First-principles data

MgFeClI3, sheet by r2SCAN → largest spin moment on one atom 3.525 μB
CsCl-type CoSi in Pm-3m by r2SCAN → largest spin moment on one atom 0.979 μB
zinc(II) selenide, Ga$_{Zn}$, site fraction 1/16 by PBEsol → largest spin moment on one atom 0.208 μB
NiGa2S4 in P-3m1 by r2SCAN+D3(BJ) (remark: not the ground state) → largest spin moment on one atom 1.385 μB
Ce$_{2}$RuFeSi$_{2}$ in P$\bar{4}$m2 by PBEsol → largest spin moment on one atom 0.295 μB
GaAl$_{2}$PAs$_{2}$ in P3m1, V$_{As}^{×}$ (next to 3 Al and 1 Ga), +1.5% biaxial epitaxial strain on (0001) (ordered-phase indexing), 24-atom simulation cell by r2SCAN → largest spin moment on one atom 0.071 μB
NaBeSb in P6$_{3}$/mmc, V$_{Sb}^{×}$, 24-atom simulation cell, -1.6% equibiaxial strain parallel to (0001) by r2SCAN+D4 → largest spin moment on one atom 0.072 μB
Pb2CO3Br2 in P4/mbm, Se substituting for Br (13-fold site), 1 in 8 by LDA → largest spin moment on one atom 0.243 μB
EuMnCoAs2 in I-4m2 by PBEsol+U → largest spin moment on one atom 6.710 μB
manganese(II) selenide in C2/m, with +2% equibiaxial strain applied parallel to (11$\bar{2}$0) by AM05 → largest spin moment on one atom 4.094 μB
Al$_{2}$Cu, (100) surface slab, about 13 Å thick, with ruthenium in place of the outermost copper by LDA → largest spin moment on one atom 0.000 μB
AuBe5-type ZrNi$_{5}$ by PBEsol → largest spin moment on one atom 0.203 μB
LiBeAs in P4/nmm, V$_{As}^{×}$, periodic cell with 48 atoms by r2SCAN → largest spin moment on one atom 0.025 μB
Fe$_{5}$Co$_{2}$ in C2/m by PBEsol → largest spin moment on one atom 2.570 μB
ZrTi$_{3}$VN$_{5}$ in I4mm by HSE03 → largest spin moment on one atom 1.409 μB
TiRuO4 in Cmmm, (100) surface, 9.7 Å film by PBEsol (remark: doubtful) → largest spin moment on one atom 1.033 μB